crystal	symmetry	functional	lattice constant a [Å]	lattice constant c [Å]
EuCo6Sn6	P6/mmm	PBE+U	5.413	8.649